Calculated properties

Within GGA-PBEsol, the (11-20) surface plane of titanium aluminum carbide (Ti2AlC) (space group R3m, #160) (film 9.1 angstroms in thickness) is found to have a density of states N(E) averaged over approximately E_F ± 0.2 eV of 0.762 states/eV per atom.
The (100) surface plane of intermetallic AgAl (space group P4/nmm, #129) (film 7.1 angstroms in thickness) was studied in GGA-PBEsol, where its E_vac − E_F equals 4.11 eV.
Within GGA-PBEsol, lanthanum aluminum oxide (La3AlO) (space group Pm-3m, #221) is found to have an isotropic Poisson ratio (VRH) of 0.261, a longitudinal sound speed in the polycrystalline material of 4.568 km/s, a v_t (polycrystal) of 2.598 km/s and a Debye temperature derived from elastic moduli of 296.0 K.
The (010) surface of In2TeMoO8 (space group Cmmm) (10.4 Å film) was studied in r2SCAN+SOC, where its CBM depth below vacuum equals 5.35 eV.
ScAl2Si2 (space group P-3m1) was studied in GGA-PBEsol, where its average volume per atom equals 18.1 A^3/atom.
Within HLE17, a neutral O vacancy (site 5 of 6) in Hf3ZrO8 (space group Amm2) (24-atom cell) is found to have a calculated largest E_g near the Fermi energy of 3.054 eV and a calculated energy separation between the highest filled and lowest empty states of 1.276 eV.
CuI2Cl (space group P21/m, #11) was studied in r²SCAN, where its average volume per atom equals 30.7 A^3/atom.
HfZrW4 (space group F-43m) was studied in MACE-MPA-0 (machine-learned potential), where its bulk modulus B_0 equals 242 GPa.